DFT results

r2SCAN predicts that silver replacing magnesium (Ag_Mg) in tetragonal Cs3MgH5 (space group I4/mcm, No. 140) (1 of 4 replaced) (remark: doubtful: it includes the strain energy of another functional's geometry) has a substitution energy of 2.7 eV.

TM predicts that cobalt replacing tin (Co_Sn) in rutile SnO2 (1 of 8 replaced) (remark: doubtful: it includes the strain energy of another functional's geometry) has a substitution energy of 3.6 eV.

r²SCAN+SOC gives platinum replacing palladium (Pt_Pd) (next to 3 Al and 8 Mg) in hexagonal Mg4Pd2GaAl (space group P-6m2, No. 187) (1 of 8 replaced) a substitution energy of -0.9 eV.

HSE06 predicts that magnesium replacing scandium (Mg_Sc) in tetragonal Sc4Ru3In (space group P4/mmm, No. 123) (1 of 16 replaced) has a substitution energy of 1.3 eV.